Q: What does DFT (r2SCAN) give for orthorhombic calcium zinc germanide (Ca₃Zn₅Ge) (No. 46)?
A: The formation energy is -0.41 eV per atom.

Task: estimate the DFT (r2SCAN) result for trigonal W₃ReSiN₃ (No. 164).
Answer: formation energy -0.48 eV per atom

Q: What does DFT (r2SCAN) give for BaSn2P2 (R-3m)?
A: The formation energy is -0.59 eV per atom.

Task: estimate the PBE0 result for triclinic Be₃H₄F₂ (No. 1).
Answer: formation energy -1.14 eV per atom

Q: What does DFT (PBE) give for rhombohedral Eu₂O₂H (No. 160)?
A: The formation energy is -2.18 eV per atom.

Q: What does DFT (r2SCAN) give for trigonal sodium calcium plutonium fluoride (NaCaPuF₆) (No. 143)?
A: The formation energy is -3.93 eV per atom.

Task: estimate the DFT (r2SCAN) result for tetragonal palladium platinum germanide (PdPtGe) (No. 129).
Answer: formation energy -0.46 eV per atom

Task: estimate the DFT (PBE) result for orthorhombic Ac₂O₂Se (No. 38).
Answer: formation energy -3.02 eV per atom

Task: estimate the DFT (r2SCAN) result for Mn3FeGaS6 (C2).
Answer: formation energy -0.90 eV per atom

Q: What does DFT (r2SCAN) give for ThPaPt2P2 (P-6m2)?
A: The formation energy is -1.38 eV per atom.

Task: estimate the r2SCAN+U result for triclinic cobalt niobium oxide (Co₂Nb₄O₁₃) (No. 2).
Answer: formation energy -2.48 eV per atom

Q: What does DFT (PBEsol) give for monoclinic bismuth iron aluminum oxide (Bi₂FeAlO₆) (No. 12)?
A: The formation energy is -1.69 eV per atom.